DFT results

Al3 In1 in Pm-3m, -0.75% (111) biaxial strain; GGA-PBE; D(E) averaged from about 0.2 eV below to about 0.2 eV above E_F 0.461 states/eV per atom; average electron speed at the Fermi level 12.08 10⁵ m/s; strain energy 0.577 meV/atom; average in-plane stress (tensile positive) -0.632 GPa
Mo3 W2 in C2/m, -1% [001] uniaxial strain; GGA-PBE; D(E) averaged from about 0.2 eV below to about 0.2 eV above E_F 0.576 states/eV per atom; strain energy 1.587 meV/atom; uniaxial tensile stress (negative in compression) -3.316 GPa
Ag1 Se1 Te1 Zr1 in R3m, under 4 GPa; GGA-PBEsol; D(E) averaged from about 0.2 eV below to about 0.2 eV above E_F 0.574 states/eV per atom; average electron speed at the Fermi level 4.246 10⁵ m/s
Si2 Ti1 in Fm-3m; GGA-PBEsol; D(E) averaged from about 0.2 eV below to about 0.2 eV above E_F 1.075 states/eV per atom; average electron speed at the Fermi level 3.515 10⁵ m/s; electron spin polarization in an energy window around E_F 16.76 %; highest spin moment of any atom 0.271 μ_B
N3 Ru2 Ta1 in P-3m1, under 9 GPa; GGA-PBEsol (remark: doubtful); D(E) averaged from about 0.2 eV below to about 0.2 eV above E_F 0.291 states/eV per atom
hcp Mg in P63/mmc, under 3 GPa; r²SCAN (remark: doubtful); D(E) averaged from about 0.2 eV below to about 0.2 eV above E_F 0.316 states/eV per atom
Si2CGe in Pmm2, +2.25% shear strain between [100] and [001]; r²SCAN; D(E) averaged from about 0.2 eV below to about 0.2 eV above E_F 0.103 states/eV per atom
S2 Ti1 in P-3m1; LDA; D(E) averaged from about 0.2 eV below to about 0.2 eV above E_F 0.210 states/eV per atom; average electron speed at the Fermi level 3.583 10⁵ m/s; VRH shear modulus G 38.87 GPa; polycrystalline Young's modulus (Hill) 93.22 GPa; Poisson's ratio ν_H in the Hill approximation 0.199
N4 Ti3 Zr1 in Pm-3m, under uniaxial strain of +2% in the [001] direction, other dimensions fixed; r²SCAN; D(E) averaged from about 0.2 eV below to about 0.2 eV above E_F 0.419 states/eV per atom
Pb4 Pt1 in P4/nbm, -0.75% (100) biaxial strain; GGA-PBE; D(E) averaged from about 0.2 eV below to about 0.2 eV above E_F 0.524 states/eV per atom; strain energy 0.691 meV/atom; average in-plane stress (tensile positive) -0.474 GPa
Co1 Fe1 in R-3m; GGA-PBEsol; D(E) averaged from about 0.2 eV below to about 0.2 eV above E_F 1.420 states/eV per atom; average electron speed at the Fermi level 2.681 10⁵ m/s; electron spin polarization in an energy window around E_F -11.85 %; highest spin moment of any atom 2.161 μ_B; vs measured: Co1 Fe1 (Pm-3m): ordered moment 2.9 μB (for Fe)
C1 Hf2 N4 Ti3 in C2/m, +1% (100) biaxial strain; LDA; D(E) averaged from about 0.2 eV below to about 0.2 eV above E_F 0.360 states/eV per atom; strain energy 4.030 meV/atom; average in-plane stress (tensile positive) 6.484 GPa
Ta1 W2 in I4/mmm; GGA-PBE; D(E) averaged from about 0.2 eV below to about 0.2 eV above E_F 0.408 states/eV per atom; average electron speed at the Fermi level 7.367 10⁵ m/s
HfN in F-43m; GGA-PBE; D(E) averaged from about 0.2 eV below to about 0.2 eV above E_F 0.317 states/eV per atom
Cl1 N1 Ni2 in P-4m2; r²SCAN; D(E) averaged from about 0.2 eV below to about 0.2 eV above E_F 0.361 states/eV per atom; average electron speed at the Fermi level 1.361 10⁵ m/s
ZrNbMo2N4 in P2/m, +0.75% biaxial strain in the (001) plane; rev-vdW-DF2; D(E) averaged from about 0.2 eV below to about 0.2 eV above E_F 0.328 states/eV per atom
C1 N3 Ti4 in R-3m, +1.5% (0001) biaxial strain; LDA; D(E) averaged from about 0.2 eV below to about 0.2 eV above E_F 0.373 states/eV per atom
As1 In1 P1 Sb1 in Pmm2, in the unit cell of InGaPAs; GGA-PBEsol; D(E) averaged from about 0.2 eV below to about 0.2 eV above E_F 0.491 states/eV per atom
Mo1 N2 W1 in P-3m1; GGA-PBEsol; D(E) averaged from about 0.2 eV below to about 0.2 eV above E_F 0.436 states/eV per atom; average electron speed at the Fermi level 7.391 10⁵ m/s
Mn5FeGe2 in Amm2; GGA-PBEsol; D(E) averaged from about 0.2 eV below to about 0.2 eV above E_F 0.822 states/eV per atom; electron spin polarization in an energy window around E_F 23.02 %; highest spin moment of any atom 1.610 μ_B
Ba1 I1 P1 Zr1 in R3m, -2.4% (10-10) biaxial strain; AM05 (remark: doubtful); D(E) averaged from about 0.2 eV below to about 0.2 eV above E_F 0.328 states/eV per atom
YPd2Sb2 in P4/nmm; r²SCAN; D(E) averaged from about 0.2 eV below to about 0.2 eV above E_F 0.466 states/eV per atom
B1 Cd2 La1 Ru2 in P4/mmm, +4.5% (001) biaxial strain; r²SCAN; D(E) averaged from about 0.2 eV below to about 0.2 eV above E_F 0.458 states/eV per atom; strain energy 48.63 meV/atom; average in-plane stress (tensile positive) 9.004 GPa
Au1 La2 Pd1 Si4 in Amm2; r2SCAN+rVV10; D(E) averaged from about 0.2 eV below to about 0.2 eV above E_F 0.418 states/eV per atom